Computed values

Crystal	System	Functional	Remark	Result
amorphous In-Ga-Zn-O (In:Ga:Zn = 2:1:2)	O atom (bonded to 1 In and 2 Ga; 3.02 Å from the defect) at an O vacancy (charge +2; the missing O was bonded to 2 In, 1 Ga and 1 Zn; nearest metals Zn at 2.0 Å, Ga at 2.5 Å, In at 2.6 Å, In at 2.7 Å and Ga at 2.8 Å)	LAK on r2SCAN geometries	such values missed their lab check; a learned potential made the glass	¹⁷O quadrupole coupling C_Q (eQV_zz/h) 4.98 MHz
amorphous gallium zinc oxide with an atomic Ga:Zn ratio of 2:1	O atom (bonded to 2 Ga and 1 Zn; 2.55 Å from the defect) at an O vacancy holding two H (charge 0; as two H on metals; the missing O was bonded to 2 Ga and 1 Zn; nearest metals Ga at 2.0 Å, Zn at 2.0 Å, Ga at 2.3 Å, Ga at 3.2 Å and Ga at 3.2 Å)	LAK on r2SCAN geometries	such values missed their lab check; a learned potential made the glass	¹⁷O quadrupole coupling C_Q (eQV_zz/h) -4.66 MHz
amorphous gallium zinc oxide with an atomic Ga:Zn ratio of 1:1	O atom (bonded to 2 Ga and 1 Zn at 1.85 to 1.94 Å), quenched structure 4, no defects	LAK on r2SCAN geometries	such values missed their lab check; a learned potential made the glass	¹⁷O quadrupole coupling C_Q (eQV_zz/h) 5.31 MHz
amorphous In-Ga-Zn oxide (In:Ga:Zn = 5:1:3)	O atom (bonded to 3 In and 1 Zn; 3.87 Å from the defect) at an O vacancy (charge +2; the missing O was bonded to 3 In and 1 Zn; nearest metals Zn at 2.1 Å, In at 2.5 Å, In at 2.6 Å, In at 2.8 Å and Zn at 3.1 Å)	DFT-r2SCAN	such values missed their lab check; a learned potential made the glass; includes a lasting rearrangement of the glass	¹⁷O quadrupole coupling C_Q (eQV_zz/h) 1.14 MHz; electric field gradient asymmetry parameter 0.86
amorphous gallium zinc oxide with an atomic Ga:Zn ratio of 1:5	O atom (bonded to 1 Ga and 3 Zn; to 1 Ga and 2 Zn without the defect; 3.11 Å from the defect) at interstitial H (charge -1; as a hydroxyl; nearest metals Zn at 2.3 Å, Zn at 2.4 Å, Zn at 2.6 Å, Ga at 2.6 Å and Zn at 2.6 Å)	LAK on r2SCAN geometries	such values missed their lab check; a learned potential made the glass; metals trap two of the electrons, and in HSE06 such forms are almost never as stable as charge +1; includes a lasting rearrangement of the glass	¹⁷O quadrupole coupling C_Q (eQV_zz/h) -1.94 MHz
amorphous In-Ga-Zn-O (In:Ga:Zn = 1:1:4)	O atom (bonded to 1 In and 3 Zn; 3.54 Å from the defect) at an O vacancy (charge +2; the missing O was bonded to 1 Ga and 3 Zn; nearest metals Ga at 1.8 Å, Zn at 2.0 Å, Zn at 2.3 Å, Zn at 2.5 Å and Ga at 2.9 Å)	DFT-r2SCAN	such values missed their lab check; a learned potential made the glass	¹⁷O quadrupole coupling C_Q (eQV_zz/h) -1.42 MHz; electric field gradient asymmetry parameter 0.53
amorphous In-Ga-Zn-O (In:Ga:Zn = 1:1:2)	O atom (bonded to 2 In and 1 Ga; 3.67 Å from the defect) at interstitial H (charge -1; as a hydroxyl; nearest metals Zn at 2.5 Å, Zn at 2.5 Å, Zn at 2.7 Å, Ga at 2.8 Å and In at 3.1 Å)	DFT-r2SCAN	such values missed their lab check; a learned potential made the glass; it may ionize in a larger cell; metals trap two of the electrons, and in HSE06 such forms are almost never as stable as charge +1; includes a lasting rearrangement of the glass	¹⁷O quadrupole coupling C_Q (eQV_zz/h) 3.74 MHz; electric field gradient asymmetry parameter 0.65
amorphous indium zinc oxide with an atomic In:Zn ratio of 5:1	O atom (bonded to 3 In and 1 Zn; 2.93 Å from the defect) at interstitial H (charge +1; as a hydroxyl; nearest metals In at 2.4 Å, In at 2.6 Å, Zn at 2.8 Å, In at 2.8 Å and In at 2.8 Å)	LAK on r2SCAN geometries	such values missed their lab check; a learned potential made the glass	¹⁷O quadrupole coupling C_Q (eQV_zz/h) -1.33 MHz
amorphous In-Ga-Zn oxide (In:Ga:Zn = 2:1:3)	O atom (bonded to 2 In, 1 Ga and 1 Zn; 2.83 Å from the defect) at an O vacancy holding one H (charge +1; as H on metal; the missing O was bonded to 3 In; nearest metals In at 2.1 Å, In at 2.2 Å, In at 2.6 Å, Ga at 2.7 Å and Ga at 3.2 Å)	HSE06 on r2SCAN geometries	such values missed their lab check; a learned potential made the glass; the sign means little, as η is near 1	¹⁷O quadrupole coupling C_Q (eQV_zz/h) -1.52 MHz
amorphous In2O3 (a-In2O3)	O atom (bonded to 3 In at 2.00 to 2.12 Å), quenched structure 5, no defects	r2SCAN with semicore states	such values missed their lab check; a learned potential made the glass	¹⁷O quadrupole coupling C_Q (eQV_zz/h) 5.78 MHz
reduced-density amorphous InGaZnO4 (ρ = 5.53 g cm⁻³)	O atom (bonded to 2 In, 1 Ga and 1 Zn; to 1 In, 1 Ga and 1 Zn without the defect; 3.37 Å from the defect) at an O vacancy with one H 2.2 Å away (charge -1; as H on metal; the missing O was bonded to 2 In and 1 Ga; the metals nearest to the vacant site are In at 1.4 Å, In at 1.9 Å, Ga at 2.9 Å, Zn at 3.0 Å and Ga at 3.1 Å)	HSE06 on r2SCAN geometries	such values missed their lab check; a learned potential made the glass; it may ionize in a larger cell; metals trap two of the electrons, and in HSE06 such forms are almost never as stable as charge +1	¹⁷O quadrupole coupling C_Q (eQV_zz/h) 4.63 MHz
amorphous In-Ga-Zn oxide (In:Ga:Zn = 2:3:1)	O atom (bonded to 1 In, 1 Ga and 1 Zn; 3.74 Å from the defect) at interstitial H (charge +1; as a hydroxyl; nearest metals Zn at 2.3 Å, Zn at 2.4 Å, Ga at 2.4 Å, Ga at 2.5 Å and In at 3.0 Å)	DFT-r2SCAN	such values missed their lab check; a learned potential made the glass	¹⁷O quadrupole coupling C_Q (eQV_zz/h) 5.34 MHz; electric field gradient asymmetry parameter 0.81
amorphous In-Zn oxide (In:Zn = 1:2)	O atom (bonded to 1 In and 3 Zn; 3.43 Å from the defect) at interstitial H (charge -1; as a hydroxyl; nearest metals Zn at 2.4 Å, Zn at 2.4 Å, In at 2.6 Å, In at 2.7 Å and Zn at 2.7 Å)	LAK on r2SCAN geometries	such values missed their lab check; a learned potential made the glass; it may ionize in a larger cell; metals trap two of the electrons, and in HSE06 such forms are almost never as stable as charge +1; includes a lasting rearrangement of the glass	¹⁷O quadrupole coupling C_Q (eQV_zz/h) 2.03 MHz
amorphous indium zinc oxide with an atomic In:Zn ratio of 2:1	O atom (bonded to 2 In and 2 Zn; 2.80 Å from the defect) at interstitial H (charge -1; as H on metal; nearest metals In at 1.8 Å, In at 2.0 Å, Zn at 2.9 Å, Zn at 3.1 Å and In at 3.4 Å)	HSE06 on r2SCAN geometries	such values missed their lab check; a learned potential made the glass; usually not the lowest form at this charge	¹⁷O quadrupole coupling C_Q (eQV_zz/h) 2.75 MHz
amorphous indium zinc oxide with an atomic In:Zn ratio of 1:5	O atom (bonded to 3 Zn; to 4 Zn without the defect; 2.07 Å from the defect) at interstitial H (charge -1; as a hydroxyl; nearest metals Zn at 2.4 Å, Zn at 2.4 Å, Zn at 2.5 Å, Zn at 2.6 Å and Zn at 2.6 Å)	DFT-r2SCAN	such values missed their lab check; a learned potential made the glass; it may ionize in a larger cell; metals trap two of the electrons, and in HSE06 such forms are almost never as stable as charge +1; includes a lasting rearrangement of the glass	¹⁷O quadrupole coupling C_Q (eQV_zz/h) 3.18 MHz; electric field gradient asymmetry parameter 0.69
amorphous gallium zinc oxide with an atomic Ga:Zn ratio of 1:2	O atom (bonded to 1 Ga and 2 Zn at 1.82 to 1.96 Å) (the higher in coupling of 2 such), quenched structure 5, no defects	LAK on r2SCAN geometries	such values missed their lab check; a learned potential made the glass	¹⁷O quadrupole coupling C_Q (eQV_zz/h) 4.65 MHz
amorphous In-Ga-Zn-O (In:Ga:Zn = 1:2:1)	O atom (bonded to 1 In and 2 Ga at 1.81 to 2.13 Å), quenched structure 7, no defects	r2SCAN with semicore states	such values missed their lab check; a learned potential made the glass	¹⁷O quadrupole coupling C_Q (eQV_zz/h) 5.89 MHz
amorphous In-Ga-Zn-O (In:Ga:Zn = 1:4:1)	O atom (bonded to 2 Ga and 1 Zn; 3.59 Å from the defect) at interstitial H (charge -1; as a hydroxyl; nearest metals In at 2.4 Å, Ga at 2.5 Å, Ga at 2.7 Å, In at 2.8 Å and In at 2.8 Å)	DFT-r2SCAN	such values missed their lab check; a learned potential made the glass; metals trap two of the electrons, and in HSE06 such forms are almost never as stable as charge +1; includes a lasting rearrangement of the glass	¹⁷O quadrupole coupling C_Q (eQV_zz/h) 5.68 MHz; electric field gradient asymmetry parameter 0.39
amorphous In-Ga-Zn-O (In:Ga:Zn = 5:1:6)	O atom (bonded to 1 In and 3 Zn; 3.04 Å from the defect) at an O vacancy (charge 0; the missing O was bonded to 2 In and 2 Zn; nearest metals In at 1.6 Å, In at 1.9 Å, Zn at 2.3 Å, Zn at 2.7 Å and Zn at 2.9 Å)	DFT-r2SCAN	such values missed their lab check; a learned potential made the glass	¹⁷O quadrupole coupling C_Q (eQV_zz/h) 1.68 MHz; electric field gradient asymmetry parameter 0.83
amorphous In-Ga-Zn-O (In:Ga:Zn = 3:2:1)	O atom (bonded to 3 In and 1 Ga at 1.97 to 2.22 Å), quenched structure 4, no defects	LAK on r2SCAN geometries	such values missed their lab check; a learned potential made the glass	¹⁷O quadrupole coupling C_Q (eQV_zz/h) 2.28 MHz
amorphous indium gallium oxide with an atomic In:Ga ratio of 1:1	O atom (neighbours Ga at 1.96 Å (which has 5 O), In at 2.17 Å (5 O), In at 2.19 Å (5 O), In at 2.37 Å (6 O); 2.93 Å from the defect) at interstitial H (charge -1; as H on metal; nearest metals In at 1.7 Å, Ga at 2.7 Å, In at 2.8 Å, Ga at 2.8 Å and Ga at 3.4 Å)	DFT-r2SCAN	such values missed their lab check; a learned potential made the glass; usually not the lowest form at this charge	¹⁷O quadrupole coupling C_Q (eQV_zz/h) 3.63 MHz; electric field gradient asymmetry parameter 0.53
amorphous indium gallium oxide with an atomic In:Ga ratio of 3:1	O atom (bonded to 3 In at 2.07 to 2.14 Å), quenched structure 8, no defects	LAK on r2SCAN geometries	such values missed their lab check; a learned potential made the glass	¹⁷O quadrupole coupling C_Q (eQV_zz/h) 3.69 MHz
amorphous In-Ga-Zn-O (In:Ga:Zn = 1:3:6)	O atom (bonded to 1 Ga and 2 Zn; to 1 Ga and 3 Zn without the defect; 2.73 Å from the defect) at an O vacancy (charge 0; the missing O was bonded to 1 Ga and 3 Zn; nearest metals Ga at 1.6 Å, Zn at 1.7 Å, Zn at 1.8 Å, Zn at 2.7 Å and Zn at 3.0 Å)	DFT-r2SCAN	such values missed their lab check; a learned potential made the glass	¹⁷O quadrupole coupling C_Q (eQV_zz/h) 3.21 MHz; electric field gradient asymmetry parameter 0.61
amorphous In-Ga-Zn-O (In:Ga:Zn = 1:3:2)	O atom (bonded to 2 Ga and 1 Zn; 1.67 Å from the defect) at interstitial H (charge +1; as a hydroxyl; nearest metals Ga at 2.4 Å, Ga at 2.5 Å, Ga at 2.5 Å, Zn at 2.6 Å and In at 3.1 Å)	HSE06 on r2SCAN geometries	such values missed their lab check; a learned potential made the glass	¹⁷O quadrupole coupling C_Q (eQV_zz/h) 3.66 MHz